Calculated properties

Formula & Symmetry & Case & Method & Remark & Result \\
\hline
SrNiGa6 & P4/mmm & - & r2SCAN+SOC & - & density of states within about 0.2 eV of the Fermi level 0.251 states/eV per atom \\
VS$_{2}$H & No. 160 & under uniaxial strain of +1% in the [1$\bar{1}$00] direction & r2SCAN-L & - & hole mass (harmonic mean over directions) 1.660 m_e \\
BaNb$_{2}$O$_{6}$ & No. 60 & - & r²SCAN & doubtful & electron effective mass 3.60 electron masses \\
TiSnPt$_{2}$S$_{8}$ & No. 12 & under uniaxial strain of +0.8% in the [001] direction & r²SCAN & - & energy relative to the unstrained cell 0.266 meV/atom; uniaxial stress, positive in tension 0.598 GPa \\
In$_{3}$GaAl$_{3}$N$_{7}$ & No. 160 & - & PET-OMAD-S+D3(BJ) (machine-learned potential) & - & lowest optical phonon at the zone centre (negative if imaginary) 46.67 cm⁻¹ \\
PtSnMoTe$_{6}$ & No. 156 & - & MS-PBEl & - & density of states within about 0.2 eV of the Fermi level 0.550 states/eV per atom \\
C11H15CuCl2N2O2 & P1 & - & PET-MAD-S 1.6+D3(BJ) (machine-learned potential) & without LO-TO splitting & highest zone-center phonon 3531 cm⁻¹ \\
Sr$_{5}$N$_{2}$Se$_{2}$ & No. 12 & biaxial ε$_{∥}$ = -1.5%, (001) plane & GGA-PBEsol & - & electron effective mass 0.24 electron masses \\
EuSi$_{2}$ & No. 141 & - & WC & - & magnetic moment 2.28 μB per atom \\
Hf$_{2}$ZrSnTe$_{6}$S$_{2}$ & No. 10 & cell parameters taken from Hf$_{2}$TiSnTe$_{6}$S$_{2}$ & TM & - & density of states within about 0.4 eV of the Fermi level 0.278 states/eV per atom \\
AgCd$_{2}$AlSe$_{4}$ & No. 121 & - & TPSSh & - & calculated band gap 1.61 eV \\
Ti$_{2}$IrPtNi$_{2}$Zn$_{2}$ & No. 115 & - & PET-OMat-S (machine-learned potential) & - & formation energy -0.57 eV per atom \\